DFT results

## ordered Hf₀.₅Zr₀.₅O₂ (Pc), Cr_Hf, spin-polarized, total moment 1 μB at charge state +1 and 2 μB at charge state 0
r2SCAN + one-dimensional multiphonon theory with HSE06 coupling results
remark: the host also self-traps holes; from an extrapolated curve; such values missed their lab check badly, and real capture can be far faster
direct multiphonon capture cross-section at 300 K (hole capture at charge 0): 3.2e-16 cm²

## monoclinic HfO₂, W_Hf-V_O, O site in a shell of 3 Hf, mean radius 2.08 Å, charge states 0 and -1 with net moments of 2 μB and 3 μB respectively, the 0 state being metastable
r2SCAN + one-dimensional multiphonon theory with HSE06 coupling results
remark: from an extrapolated curve; such values missed their lab check badly, and real capture can be far faster
direct multiphonon capture cross-section at 300 K (electron capture at charge 0): 1.4e-14 cm²

## hexagonal La₂O₃, Hf_La, net magnetization 1 μB (q = 0), 0 μB (q = -1), metastable geometry for q = 0
r2SCAN + one-dimensional multiphonon theory with HSE06 coupling results
remark: one charge is never the lowest (negative U); such values missed their lab check badly, and real capture can be far faster
direct multiphonon capture cross-section at 300 K (electron capture at charge 0): 1.8e-15 cm²

## zinc-blende ZnSe, Ti_Zn, spin-polarized, total moment 0 μB at charge state +2 and 1 μB at charge state +1
DD-r2SCAN + one-dimensional multiphonon theory with HSE06 coupling results
remark: other routes probably dominate; such values missed their lab check badly, and real capture can be far faster
direct multiphonon capture cross-section at 300 K (hole capture at charge +1): 8.2e-22 cm²

## wurtzite GaN (P6₃mc), B_Ga-Fe_Ga, spin-polarized, total moment 4 μB at charge state +1 and 5 μB at charge state 0
r2SCAN + one-dimensional multiphonon theory with HSE06 coupling results
remark: may be a broken-symmetry spin state; other routes probably dominate; such values missed their lab check badly, and real capture can be far faster
direct multiphonon capture cross-section at 300 K (electron capture at charge +1): 1.1e-23 cm²

## w-AlN, Pd_Al, spin-polarized, total moment 1 μB at charge state -2 and 0 μB at charge state -3
DD-r2SCAN + one-dimensional multiphonon theory with HSE06 coupling results
remark: the carrier changes its orbital on the way; such values missed their lab check badly, and real capture can be far faster
direct multiphonon capture cross-section at 300 K (electron capture at charge -2): 8.4e-22 cm²

## indium gallium zinc oxide InGaZnO₄ (P2/m), Sn_Ga-V_Ga, cation-ordered cell, M = 1 μB at charge -1, M = 0 μB at charge -2
HISS + one-dimensional multiphonon theory with HSE06 coupling results
remark: one charge is never the lowest (negative U); such values missed their lab check badly, and real capture can be far faster
direct multiphonon capture cross-section at 300 K (electron capture at charge -1): 3.1e-19 cm²

## 4H-SiC (P6₃mc), Ge_Si-Hᵢ, k configuration on the Si sublattice, M(q = 0) = 1 μ_B, M(q = -1) = 0 μ_B
HSE06 + one-dimensional multiphonon theory results
remark: one charge is never the lowest (negative U); the pair isn't bound at some charges; such values missed their lab check badly, and real capture can be far faster
direct multiphonon capture cross-section at 300 K (electron capture at charge 0): 5.9e-19 cm²
direct multiphonon capture cross-section at 150 K (electron capture at charge 0): 4.4e-19 cm²
direct multiphonon capture cross-section at 450 K (electron capture at charge 0): 1.3e-18 cm²
direct multiphonon capture coefficient at 300 K (electron capture at charge 0): 1.2e-11 cm³/s
activation energy of the capture cross-section near 300 K (electron capture at charge 0): 0.03 eV

## monoclinic ZrO2 (P21/c), Ta on Zr's site, net spin 0 μB at charge +1 and 1 μB at charge 0
r2SCAN + one-dimensional multiphonon theory with HSE06 coupling results
remark: from an extrapolated curve; near or past the s-wave limit, so it only shows fast capture; such values missed their lab check badly, and real capture can be far faster
direct multiphonon capture cross-section at 300 K (electron capture at charge +1): 1.8e-13 cm²

## beta-Si₃N₄ (P6₃/m), B_Si-V_N, N site with Si coordination number 3 and average bond distance 1.73 Å, supercell moment 0 μB for charge 0, 1 μB for charge -1
DD-r2SCAN + one-dimensional multiphonon theory with HSE06 coupling results
remark: one charge is never the lowest (negative U); from an extrapolated curve; such values missed their lab check badly, and real capture can be far faster
direct multiphonon capture cross-section at 300 K (electron capture at charge 0): 4.6e-17 cm²

## α-quartz SiO2 (P3221), Al on Si's site next to Zr on Si's site, net spin 1 μB at charge 0 and 0 μB at charge -1
HSE06 + one-dimensional multiphonon theory results
remark: the pair isn't bound at some charges; from an extrapolated curve; near or past the s-wave limit, so it only shows fast capture; depends on where the coupling is taken; such values missed their lab check badly, and real capture can be far faster
direct multiphonon capture cross-section at 300 K (hole capture at charge -1): 2.6e-13 cm²
direct multiphonon capture cross-section at 150 K (hole capture at charge -1): 4.3e-13 cm²
direct multiphonon capture cross-section at 450 K (hole capture at charge -1): 2.2e-13 cm²
direct multiphonon capture coefficient at 300 K (hole capture at charge -1): 1.5e-06 cm³/s
activation energy of the capture cross-section near 300 K (hole capture at charge -1): -0.01 eV

## cubic BAs (F4̄3m), Hᵢ, spin-polarized, total moment 0 μB at charge state +1 and 1 μB at charge state 0
DD-r2SCAN + one-dimensional multiphonon theory with HSE06 coupling results
remark: from an extrapolated curve; other routes probably dominate; such values missed their lab check badly, and real capture can be far faster
direct multiphonon capture cross-section at 300 K (electron capture at charge +1): 6.3e-23 cm²

## zinc-blende CdTe (F4̄3m), Ru_Cd, spin-polarized, total moment 4 μB at charge state 0 and 3 μB at charge state -1
HISS + one-dimensional multiphonon theory with HSE06 coupling results
remark: depends on where the coupling is taken; such values missed their lab check badly, and real capture can be far faster
direct multiphonon capture cross-section at 300 K (electron capture at charge 0): 3.7e-22 cm²

## diamond cubic Si (Fd3̄m), Ge_Si-Nᵢ, net magnetization 1 μB (q = 0), 0 μB (q = -1), metastable geometry for q = -1
DD-r2SCAN + one-dimensional multiphonon theory with HSE06 coupling results
remark: such values missed their lab check badly, and real capture can be far faster
direct multiphonon capture cross-section at 300 K (electron capture at charge 0): 4.7e-14 cm²

## 3C-GaP, Cu_Ga, spin-polarized, total moment 2 μB at charge state 0 and 1 μB at charge state -1
HSE06 + one-dimensional multiphonon theory results
remark: the carrier changes its orbital on the way; from an extrapolated curve; other routes probably dominate; such values missed their lab check badly, and real capture can be far faster
direct multiphonon capture cross-section at 300 K (hole capture at charge -1): 9.1e-15 cm²
direct multiphonon capture cross-section at 150 K (hole capture at charge -1): 4.8e-15 cm²
direct multiphonon capture cross-section at 450 K (hole capture at charge -1): 1.5e-14 cm²
direct multiphonon capture coefficient at 300 K (hole capture at charge -1): 1.3e-07 cm³/s
activation energy of the capture cross-section near 300 K (hole capture at charge -1): 0.03 eV

## rutile (TiO₂), Hg_Ti, spin-polarized, total moment 1 μB at charge state -1 and 0 μB at charge state -2
HISS + one-dimensional multiphonon theory with HSE06 coupling results
remark: one charge is never the lowest (negative U); depends on the cell's size; the host also self-traps holes; from an extrapolated curve; other routes probably dominate; such values missed their lab check badly, and real capture can be far faster
direct multiphonon capture cross-section at 300 K (hole capture at charge -2): 6.6e-18 cm²

## alpha-Al₂O₃, Mo_Al, spin-polarized, total moment 2 μB at charge state -1 and 1 μB at charge state -2
HISS + one-dimensional multiphonon theory with HSE06 coupling results
remark: such values missed their lab check badly, and real capture can be far faster
direct multiphonon capture cross-section at 300 K (electron capture at charge -1): 3.7e-19 cm²

## diamond-cubic Ge, Bi_Ge-S_Ge, spin-polarized, total moment 0 μB at charge state +1 and 1 μB at charge state 0
HISS + one-dimensional multiphonon theory with HSE06 coupling results
remark: it has rearranged away from the named sites; one charge is never the lowest (negative U); from an extrapolated curve; such values missed their lab check badly, and real capture can be far faster
direct multiphonon capture cross-section at 300 K (hole capture at charge 0): 1.9e-16 cm²

## β-Ga2O3 (C2/m), S on O's site next to a vacancy of Ga, on the Ga site with 4 O neighbours at a mean 1.84 Å and the O site with 3 Ga neighbours at a mean 1.87 Å, net spin 0 μB at charge +1 and 1 μB at charge 0
HISS + one-dimensional multiphonon theory with HSE06 coupling results
remark: one charge is never the lowest (negative U); the same atoms are lower as another defect; a lower electronic state was found; it has rearranged away from the named sites; the host also self-traps holes; such values missed their lab check badly, and real capture can be far faster
direct multiphonon capture cross-section at 300 K (hole capture at charge 0): 4.9e-20 cm²

## bixbyite In2O3 (Ia-3), Pd on In's site, on the In site with 6 O neighbours at a mean 2.18 Å, net spin 0 μB at charge +1 and 1 μB at charge 0
DD-r2SCAN + one-dimensional multiphonon theory with HSE06 coupling results
remark: other routes probably dominate; such values missed their lab check badly, and real capture can be far faster
direct multiphonon capture cross-section at 300 K (electron capture at charge +1): 5.1e-16 cm²

## zinc-blende ZnS (F4̄3m), Ag_Zn, spin-polarized, total moment 2 μB at charge state +1 and 1 μB at charge state 0
DD-r2SCAN + one-dimensional multiphonon theory with HSE06 coupling results
remark: from an extrapolated curve; such values missed their lab check badly, and real capture can be far faster
direct multiphonon capture cross-section at 300 K (hole capture at charge 0): 3.2e-14 cm²

## cubic GaAs, Te_As-V_Ga, spin-polarized, total moment 2 μB at charge state 0 and 1 μB at charge state -1
r2SCAN + one-dimensional multiphonon theory with HSE06 coupling results
remark: the carrier changes its orbital on the way; depends on the cell's size; from an extrapolated curve; such values missed their lab check badly, and real capture can be far faster
direct multiphonon capture cross-section at 300 K (hole capture at charge -1): 6.9e-14 cm²

## rutile SnO2 (P42/mnm), Y on Sn's site, net spin 1 μB at charge 0 and 0 μB at charge -1
HISS + one-dimensional multiphonon theory with HSE06 coupling results
remark: from an extrapolated curve; near or past the s-wave limit, so it only shows fast capture; such values missed their lab check badly, and real capture can be far faster
direct multiphonon capture cross-section at 300 K (hole capture at charge -1): 1.4e-12 cm²

## zinc-blende Si₀.₅Ge₀.₅, Ga_Si-Hᵢ, ordered alloy, total magnetic moment 1 μB for q = -1 and 0 μB for q = -2, metastable configuration for q = -1
HISS + one-dimensional multiphonon theory with HSE06 coupling results
remark: one charge is never the lowest (negative U); the pair isn't bound at some charges; other routes probably dominate; such values missed their lab check badly, and real capture can be far faster
direct multiphonon capture cross-section at 300 K (electron capture at charge -1): 2.8e-18 cm²

## antiferrodistortive SrTiO₃, Mo_Ti, spin-polarized, total moment 1 μB at charge state +1 and 2 μB at charge state 0
HISS + one-dimensional multiphonon theory with HSE06 coupling results
remark: depends on the cell's size; may include a distortion of the host itself; near or past the s-wave limit, so it only shows fast capture; such values missed their lab check badly, and real capture can be far faster
direct multiphonon capture cross-section at 300 K (electron capture at charge +1): 4.3e-14 cm²

## alpha-quartz GeO2 (P3121), Mg on Ge's site, net spin 4 μB at charge +2 and 3 μB at charge +1, in a metastable form at charge +2 and +1
HISS + one-dimensional multiphonon theory with HSE06 coupling results
remark: the same atoms are lower as another defect; the repulsion is overstated; such values missed their lab check badly, and real capture can be far faster
direct multiphonon capture cross-section at 300 K (hole capture at charge +1): 1.6e-24 cm²

## cubic diamond (C), B_C-Hᵢ, spin-polarized, total moment 1 μB at charge state -1 and 0 μB at charge state -2
DD-r2SCAN + one-dimensional multiphonon theory with HSE06 coupling results
remark: the pair isn't bound at some charges; such values missed their lab check badly, and real capture can be far faster
direct multiphonon capture cross-section at 300 K (electron capture at charge -1): 2.1e-19 cm²